DFT results

PdFe₅B₂ in #71 by r2SCAN → D(E) averaged from about 0.2 eV below to about 0.2 eV above E_F 0.508 states/eV per atom, spin polarization near the Fermi level -29.56 %, VRH shear modulus G 76.77 GPa, modulus of elasticity (Hill average) 202.3 GPa, largest atomic spin magnetic moment 2.723 Bohr magnetons, isotropic Poisson ratio (VRH) 0.318
Ag2Cu3CoSn2 in Pm by LDA → D(E) averaged from about 0.2 eV below to about 0.2 eV above E_F 0.529 states/eV per atom
HgSnS₂ in #38 by rev-vdW-DF2 → D(E) averaged from about 0.2 eV below to about 0.2 eV above E_F 0.395 states/eV per atom, average v_F 6.315 10⁵ m/s
Na₂CuTlF₆ in #225 by r2SCAN → D(E) averaged from about 0.2 eV below to about 0.2 eV above E_F 0.308 states/eV per atom, spin polarization near the Fermi level -71.71 %, largest atomic spin magnetic moment 0.470 Bohr magnetons
ordered LuTe₀.₅S₀.₅ in #166 by optB88-vdW → D(E) averaged from about 0.2 eV below to about 0.2 eV above E_F 0.344 states/eV per atom, average v_F 3.537 10⁵ m/s
Co2Ga2Ge in P-3m1, -1% biaxial strain in the (0001) plane by r2SCAN → D(E) averaged from about 0.2 eV below to about 0.2 eV above E_F 0.607 states/eV per atom, energy relative to the unstrained structure 2.864 meV atom⁻¹, average in-plane normal stress (+ tensile, − compressive) -3.471 GPa
HfWSi in #189 by PBEsol → D(E) averaged from about 0.2 eV below to about 0.2 eV above E_F 0.951 states/eV per atom
SrMn₃O₄ in #65 by r2SCAN → D(E) averaged from about 0.2 eV below to about 0.2 eV above E_F 0.282 states/eV per atom, spin polarization near the Fermi level -0.44 %, largest atomic spin magnetic moment 3.798 Bohr magnetons
CeIrAl₄Ga₂ in #123, at 3 GPa by HSE06 → D(E) averaged from about 0.2 eV below to about 0.2 eV above E_F 0.307 states/eV per atom
Ba₃C in #67, on the lattice of Ba3O by HSEsol+SOC → D(E) averaged from about 0.2 eV below to about 0.2 eV above E_F 0.908 states/eV per atom
CaCePd₂As₂ in #164 by PBEsol+SOC (remark: doubtful: the average over energy may be far from the value at the Fermi level itself, and can even change the other way) → D(E) averaged from about 0.2 eV below to about 0.2 eV above E_F 1.857 states/eV per atom
Au₅Zn in #189 by TPSS → D(E) averaged from about 0.2 eV below to about 0.2 eV above E_F 0.279 states/eV per atom
ReB₃ in #166, -1.5% biaxial strain in the (0001) plane by SCAN+rVV10 → D(E) averaged from about 0.2 eV below to about 0.2 eV above E_F 0.264 states/eV per atom, energy relative to the unstrained structure 6.759 meV atom⁻¹, average in-plane normal stress (+ tensile, − compressive) -8.296 GPa
SnIrF₆ in #148 by PBEsol → D(E) averaged from about 0.2 eV below to about 0.2 eV above E_F 0.628 states/eV per atom
TiPt₈ in #139, +1% uniaxial strain along [001], other dimensions held by PBEsol → D(E) averaged from about 0.2 eV below to about 0.2 eV above E_F 0.922 states/eV per atom, energy relative to the unstrained structure 1.640 meV atom⁻¹, uniaxial stress σ (positive in tension) 3.584 GPa
HgSbAs in #160 by HSE12s → D(E) averaged from about 0.2 eV below to about 0.2 eV above E_F 0.188 states/eV per atom, average v_F 7.016 10⁵ m/s